Simulation summary

Formula; Symmetry; Theory; DMC cohesive energy [eV atom⁻¹]; experiment
tristrontium silicate; #130; diffusion Monte Carlo on cohesion (with LDA's fixed nodes); 5.82; -
antimony pentoxide; #15; diffusion Monte Carlo on cohesion (with LDA's fixed nodes); 4.28; cohesive energy = 4.2 eV per atom
Se4SnY2; #166; diffusion Monte Carlo on cohesion (with LDA's fixed nodes); 4.85; -
AlF8Sb; #15; diffusion Monte Carlo on cohesion (with LDA's fixed nodes); 4.29; -
SrP; P-62m; diffusion Monte Carlo on cohesion (with LDA's fixed nodes); 3.66; -
Be4CMg3N2O2; #166; diffusion Monte Carlo on cohesion (with LDA's fixed nodes); 4.98; -
boron carbide; #9; diffusion Monte Carlo on cohesion (with LDA's fixed nodes); 6.48; B4C (R-3m): cohesive energy = 3020 kJ/mol, or 6.26 eV per atom
BaSrZr2O6; Imm2; diffusion Monte Carlo on cohesion (with LDA's fixed nodes); 6.76; -
SbSiTe3; #148; diffusion Monte Carlo on cohesion (with LDA's fixed nodes); 3.02; -
Be6C2MgN2; #166; diffusion Monte Carlo on cohesion (with LDA's fixed nodes); 4.93; -
F2O2Te; #14; diffusion Monte Carlo on cohesion (with LDA's fixed nodes); 3.15; -
CCl3Cs4N; #39; diffusion Monte Carlo on cohesion (with LDA's fixed nodes); 3.83; -
wurtzite aluminum nitride; -; diffusion Monte Carlo on cohesion (with LDA's fixed nodes); 5.84; cohesive energy = 5.76 eV per atom (heats of formation)
As2Cs2Si; #72; diffusion Monte Carlo on cohesion (with LDA's fixed nodes); 3.02; -
Cs2Sb2Si; #72; diffusion Monte Carlo on cohesion (with LDA's fixed nodes); 2.72; -
Br3Cs4Si; #111; diffusion Monte Carlo on cohesion (with LDA's fixed nodes); 3.01; -
andalusite (Al2O5Si); -; diffusion Monte Carlo on cohesion (with LDA's fixed nodes); 6.48; -
boron monoxide; #58; diffusion Monte Carlo on cohesion (with LDA's fixed nodes); 6.37; -
calcium fluoride; #225; diffusion Monte Carlo on cohesion (with LDA's fixed nodes); 5.45; cohesive energy = 370 kcal/mol (total bonding energy per mole of formula units)
Be7C2N2; P-4m2; diffusion Monte Carlo on cohesion (with LDA's fixed nodes); 5.04; -
OSSi; #24; diffusion Monte Carlo on cohesion (with LDA's fixed nodes); 5.26; -
wurtzite BeSe; P63mc; diffusion Monte Carlo on cohesion (with LDA's fixed nodes); 3.96; BeSe (F-43m): cohesive energy = 725 kJ/mol (heats of formation)
orthorhombic I; Cmce; diffusion Monte Carlo on cohesion (with LDA's fixed nodes); 1.25; cohesive energy = 1.11 eV per atom (0 K)
Ca2Mg7Al3P9; P63; diffusion Monte Carlo on cohesion (with LDA's fixed nodes); 3.47; -